Simulation summary

r²SCAN ΔSCF on r²SCAN+rVV10 geometries run on β-Si3N4(10-10) with 4.5 NH2 and 4.5 NH per nm², Si atom (bonded to 2 H and 2 Cl, and to 2 N of the surface) of intact adsorbed SiH2Cl2, coverage 0.76 per nm² (remark: not checked against measurements) finished: Si 2p3/2 core-electron binding energy shift (ΔCEBE) from Si attached to 2 H and 2 Cl in an isolated SiH2Cl2 molecule = -3.46 eV, initial-state ΔBE of Si 2p3/2 (reference: Si bonded to 2 H and 2 Cl in SiH2Cl2 vapor) = -1.89 eV, Si 2p3/2 final-state shift with respect to Si bonded to 2 H and 2 Cl in the free SiH2Cl2 molecule = -1.57 eV
r²SCAN ΔSCF on r²SCAN+rVV10 geometries run on (2×2)-O_hcp/Ru(0001) at θ_O = 0.25, Si atom (in CH3ClSi; bonded to C and Cl, and to O and Ru of the surface) of reacted SiMeCl3 (split into CH3ClSi (on O and Ru) and 2 × Cl (on Ru)), coverage 0.99 per nm² (remark: not checked against measurements; other products may be lower) finished: core-level Si 2p3/2 binding-energy shift (relative to Si bonded to C and 3 Cl in gaseous SiMeCl3, after adding the adsorbate-free surface's work function) = -3.66 eV, initial-state part of the Si 2p3/2 shift (relative to Si bonded to C and 3 Cl in gaseous SiMeCl3, after adding the adsorbate-free surface's work function) = -0.97 eV, final-state (screening) part of the Si 2p3/2 shift (relative to Si bonded to C and 3 Cl in gaseous SiMeCl3, after adding the adsorbate-free surface's work function) = -2.69 eV
r²SCAN ΔSCF on r²SCAN+rVV10 geometries run on uncovered (111) face of copper, Si atom (bonded to 3 Cl, and to Cu of the surface) of intact adsorbed SiCl3, coverage 1.14 per nm² (remark: not checked against measurements) finished: XPS chemical shift of Si 2p3/2 vs. Si bonded to 4 H in SiH4(g) (adsorbate-free surface work function added) = -0.70 eV, Si 2p3/2 binding-energy shift excluding final-state relaxation, with the pre-adsorption surface work function added (reference: Si bonded to 4 H in gas-phase SiH4) = 2.82 eV, final-state (FS) term of the Si 2p3/2 CLS (ref. Si bound to 4 H in SiH4 gas, adsorbate-free surface WF added) = -3.52 eV
HSE06 ΔSCF on r²SCAN+rVV10 geometries run on chlorinated α-Al2O3(0001), with 5.1 terminal Cl and 5.1 bridging OH per nm², Si atom (in SiH3; bonded to 3 H, and to 3 O of the surface) of the adsorbed product of the step O-H* + SiH3(NiPr2) → O-SiH3* + HNiPr2, coverage 0.73 per nm² (remark: not checked against measurements; the product may have lower forms) finished: Si 2p3/2 core-level shift with respect to gaseous SiH3(NiPr2) (its Si bound to 3 H and N) = 2.04 eV
r²SCAN ΔSCF on r²SCAN+rVV10 geometries run on bare Mo(110), Si atom (in CH3Si; bonded to C, and to 4 Mo of the surface) of reacted SiMeCl3 (split into CH3Si (on Mo) and 3 × Cl (on Mo)), coverage 0.89 per nm² (remark: not checked against measurements; other products may be lower) finished: core-level Si 2p3/2 binding-energy shift (relative to Si bonded to C and 3 Cl in gaseous SiMeCl3, after adding the adsorbate-free surface's work function) = -5.80 eV, initial-state part of the Si 2p3/2 shift (relative to Si bonded to C and 3 Cl in gaseous SiMeCl3, after adding the adsorbate-free surface's work function) = -2.33 eV, final-state (screening) part of the Si 2p3/2 shift (relative to Si bonded to C and 3 Cl in gaseous SiMeCl3, after adding the adsorbate-free surface's work function) = -3.47 eV
r²SCAN ΔSCF on r²SCAN+rVV10 geometries run on F-terminated Si(100)-(2×1) (one F per dimer atom), Si atom (in SiH4, which has no bond to the surface; bonded to 4 H) of reacted Si2H6 (split into H4Si (with no bond to the surface) and FH2Si (with F from the slab, on Si)), coverage 0.85 per nm² (remark: not checked against measurements; other products may be lower) finished: Si 2p3/2 binding energy shift relative to Si bonded to 3 H and Si in gas-phase Si2H6 = -0.05 eV, Si 2p3/2 chemical shift in the initial-state approximation, referenced to silicon bonded to 3 H and one Si in the free Si2H6 molecule = 0.87 eV, Si 2p3/2 final-state shift vs. Si with 3 H and one Si as nearest neighbors in Si2H6 vapor = -0.92 eV
r²SCAN ΔSCF on r²SCAN+rVV10 geometries run on hydroxylated m-HfO2(-111) with terminal and bridging OH coverages of 2.3 and 2.3 nm⁻², Si atom (bonded to 2 F, and to O and Hf of the surface) of intact adsorbed SiF2, coverage 0.76 per nm² (remark: not checked against measurements) finished: silicon 2p3/2 core-electron binding energy shift (ΔCEBE) from Si bonded to 2 F in gaseous SiF2 = -3.08 eV, Si 2p3/2 binding-energy shift excluding final-state relaxation, relative to Si coordinated to 2 F in gaseous SiF2 = -0.65 eV, Si 2p3/2 final-state shift (screening part only) vs. Si bonded to 2 F in SiF2(g) = -2.43 eV
RPBE ΔSCF on r²SCAN+rVV10 geometries run on uncovered (111) face of palladium, Si atom (in SiH; bonded to H, and to 3 Pd of the surface; one of 2 alike) of reacted Si2H6 (split into 2 × SiH (on Pd) and 4 × H (on Pd)), coverage 0.95 per nm² (remark: not checked against measurements; other products may be lower) finished: Si 2p3/2 binding energy shift with respect to Si bound to 3 H and another Si in gaseous Si2H6 (adsorbate-free surface's work function added) = -1.89 eV
r²SCAN ΔSCF on r²SCAN+rVV10 geometries run on α-cristobalite SiO2(101) surface with 4.9 single silanol groups per nm², Si atom (in ClH3NSi; bonded to H, N and Cl, and to O of the surface) of the adsorbed product of the step O-SiHCl2* + NH3 → O-SiHCl(NH2)* + HCl (earlier: SiHCl3 binds at O-H and loses Cl as HCl), coverage 0.61 per nm² (remark: not checked against measurements; the product may have lower forms) finished: Si 2p3/2 core-electron binding energy shift (ΔCEBE) from Si attached to H and 3 Cl in gaseous SiHCl3 = -1.09 eV, ΔBE_i(Si 2p3/2) vs. gas-phase SiHCl3, Si bonded to H and 3 Cl = -0.74 eV, final-state component of the Si 2p3/2 core-level shift (CLS) vs. Si bonded to H and 3 Cl in gas-phase SiHCl3 = -0.35 eV
r²SCAN ΔSCF on r²SCAN+rVV10 geometries run on GaAs(100)-(2×2), ending in As dimers with one H each, Si atom (in C5H16NSi, which has no bond to the surface; bonded to 3 C and N) of reacted SiMe3(NMe2) (turned into C5H16NSi (with H from the slab, with no bond to the surface)), coverage 0.78 per nm² (remark: not checked against measurements; other products may be lower) finished: Si 2p3/2 core-electron binding energy shift (ΔCEBE) from Si attached to N and 3 C in an isolated Me3SiNMe2 molecule = 1.23 eV, initial-state contribution to the Si 2p3/2 core-level shift relative to Si bonded to N and 3 C in gaseous SiMe3(NMe2) = 2.47 eV, silicon 2p3/2 shift, final-state (screening) part, relative to Si bonded to N and 3 C in gaseous dimethylaminotrimethylsilane = -1.24 eV
PBEsol ΔSCF on r²SCAN+rVV10 geometries run on H-terminated Si0.5Ge0.5(100)-(2×1) (one H per dimer atom), Si atom (in C4H13N2Si; bonded to H and 2 N, and to Si of the surface) of the adsorbed product of the step Si-H* + SiH(NMe2)3 → Si-SiH(NMe2)2* + HNMe2, coverage 0.82 per nm² (remark: not checked against measurements; one random arrangement of the alloy; the product may have lower forms) finished: Si 2p3/2 CLS vs. Si bonded to H and 3 N in gas-phase SiH(NMe2)3 = -1.19 eV
RPBE ΔSCF on r²SCAN+rVV10 geometries run on bare TiN(100), Si atom (bonded to 2 C and 2 Cl, and to N of the surface) of intact adsorbed SiMe2Cl2, coverage 0.86 per nm² (remark: not checked against measurements; partly dissociated, with a bond stretched by over 18%; at best metastable, as a reacted form is lower) finished: core-level Si 2p3/2 binding-energy shift (relative to Si bonded to 2 C and 2 Cl in gaseous SiMe2Cl2, after adding the adsorbate-free surface's work function) = -3.22 eV
PBEsol ΔSCF on r²SCAN+rVV10 geometries run on uncovered (0001) face of cobalt, Si atom (in C5H16NSi2; bonded to N and 2 C, and to Co of the surface) of reacted SiMe3(NHSiMe3) (split into C5H16NSi2 (on Co) and CH3 (on Co)), coverage 0.68 per nm² (remark: not checked against measurements; other products may be lower) finished: core-level Si 2p3/2 binding-energy shift (relative to Si bonded to N and 3 C in gaseous SiMe3(NHSiMe3), after adding the adsorbate-free surface's work function) = -0.85 eV
r²SCAN ΔSCF on r²SCAN+rVV10 geometries run on H-terminated Ge(100)-(2×1) (one H per dimer atom), Si atom (in C4H13N2Si; bonded to H and 2 N, and to Ge of the surface) of the adsorbed product of the step Ge-H* + SiH(NMe2)3 → Ge-SiH(NMe2)2* + HNMe2, coverage 0.78 per nm² (remark: not checked against measurements; the product may have lower forms) finished: Si 2p3/2 CLS vs. Si bonded to H and 3 N in gas-phase SiH(NMe2)3 = -1.17 eV, initial-state part of the Si 2p3/2 shift (relative to Si bonded to H and 3 N in gaseous SiH(NMe2)3) = 0.88 eV, final-state (screening) part of the Si 2p3/2 shift (relative to Si bonded to H and 3 N in gaseous SiH(NMe2)3) = -2.05 eV
r²SCAN ΔSCF on r²SCAN+rVV10 geometries run on clean monoclinic ZrO2(-111) slab, Si atom (bonded to 3 Cl and Si, and to O of the surface) of intact adsorbed Si2Cl6, coverage 0.75 per nm² (remark: not checked against measurements; at best metastable, as a reacted form is lower) finished: Si 2p3/2 binding energy shift relative to Si bonded to 3 Cl and Si in gas-phase Si2Cl6 = -1.63 eV, Si 2p3/2 chemical shift in the initial-state approximation, referenced to silicon bonded to 3 Cl and one Si in the free Si2Cl6 molecule = -0.38 eV, Si 2p3/2 final-state shift vs. Si with 3 Cl and one Si as nearest neighbors in Si2Cl6 vapor = -1.25 eV
all-electron r²SCAN ΔSCF on r²SCAN+rVV10 geometries run on gaseous hydroxytrimethylsilane (SiMe3(OH)), Si atom (bonded to O and 3 C), isolated molecule finished: silicon 2p3/2 core-electron binding energy shift (ΔCEBE) from Si bonded to 4 H in gaseous SiH4 = -0.75 eV